Calculated properties

crystal; space group; functional; result
CFFrO3Pb; P-6m2; HSE06; calculated bandgap energy 4.60 eV
CrNi12Sb3; P4/mmm; r²SCAN; "ρλ along the worst axis 30.6 ×10⁻¹⁶ Ω m²; transport spin polarization P_t 30 %"